Calculated properties

Formula, Symmetry, System, Theory, Result
Cu2FeF6, P21/c, -, r²SCAN+U, formation energy -2.06 eV per atom
CuMnSeS, R3m, -, r2SCAN, "electrons per atom (filled shells, S 3p) 5.0; band centre from the Fermi level (filled shells, S 3p) -3.47 eV"
Ca2PtCu3Sn4, P-4m2, 119Sn Mössbauer spectrum, r2SCAN, mean isomer shift against CaSnO3 or SnO2 1.86 mm/s
Tl2Ta2O7, Fd-3m, -, r2SCAN, absorption of a small sphere in water (400 to 700 nm) 2.0 μm²/μm³; absorption of a small sphere in water (700 to 1350 nm) 14 μm²/μm³
Sc4AlN3, P63/mmc, -, r2SCAN, elastic constant (C11) 311 GPa; elastic constant (C12) 80.2 GPa; elastic constant (C13) 60.2 GPa; elastic constant (C33) 300 GPa; elastic constant (C44) 102 GPa
Ca2In, P63/mmc, -, r2SCAN, width of hyperbolic range 0.00 eV; mean interband ε2 from 800 to 2500 nm 24
PdCrF6, P-1, -, r²SCAN+U, mean spins with what they induce (Pd) 1 μB; mean spins with what they induce (Cr) 3 μB
cubic CaHfF6, -, -, r2SCAN, nearest neighbours (Hf–F) 2.00 Å; nearest neighbours (Ca–F) 2.25 Å
C5H2N2O6U, C2/c, -, HSE06, computed least direct gap 3.61 eV; computed band gap with spin-orbit coupling 3.53 eV; computed least direct gap with spin-orbit coupling 3.53 eV
Na2In2TeS3, C2, -, r²SCAN+rVV10 shifted to the HSE06 gap, computed onset above band gap 0.09 eV; onset of direct absorption at 10 per μm 3.67 eV; direct absorption at 589 nm 0.00 per μm; efficiency of an ideal solar cell 0.5 μm thick by direct absorption 6.5 %
LaGa2, P6/mmm, -, r2SCAN, shear modulus 57.8 GPa; Young's modulus 137 GPa; Poisson ratio 0.19; density 6.44 g/cm³; hydrostatic bulk modulus 71.9 GPa; universal anisotropy index 0.11
FeNpTiO6, P42nm, -, HSE06, computed band gap 1.76 eV
Na2MnHfS4, P2/m, -, r²SCAN shifted to the HSE06 gap, computed onset above band gap 0.89 eV; onset of direct absorption at 10 per μm 2.76 eV; direct absorption at 589 nm 0.051 per μm; efficiency of an ideal solar cell 0.5 μm thick by direct absorption 11.2 %
Ca2Au3Si, Cm, -, r2SCAN, mean Bader basin volume (Ca) 13.5 Å³; mean Bader basin volume (Au) 27.5 Å³; mean Bader basin volume (Si) 17.8 Å³
GaPoBr, Pnnm, -, r²SCAN+rVV10, "electrons per atom (filled shells, Ga 4s) 1.2; band centre from the valence band top (filled shells, Ga 4s) -6.28 eV; electrons per atom (filled shells, Ga 4p) 1.8; electrons per atom (filled shells, Po 6p) 3.9; band centre from the valence band top (filled shells, Po 6p) -2.19 eV; electrons per atom (filled shells, Br 4p) 5.4"
Sr8MgIn2, Immm, -, r2SCAN, elastic constant (C11) 36.1 GPa; elastic constant (C12) 9.3 GPa; elastic constant (C13) 14.2 GPa; elastic constant (C22) 29.2 GPa; elastic constant (C23) 12.9 GPa; elastic constant (C33) 23.3 GPa